First-principles data

At the derived from HSE06, and from the study of self-trapping (r2SCAN, with the carrier's self-interaction removed), with any spin-orbit correction level, B4 Bi1 O12 Sc2 Y1 [P1, No. 1] shows a calculated bandgap with any SOC correction, minus the depth of the electron polaron level of 1.51 eV.